DFT (r2SCAN) run on orthorhombic RuB2, silicon dopant on a ruthenium site, 6.25% Si substitution finished: density of states within about 0.4 eV of the Fermi level = 0.242 states/eV per atom
DFT (LDA) run on Pt2CuAl3 (space group #115) finished: density of states within about 0.4 eV of the Fermi level = 0.383 states/eV per atom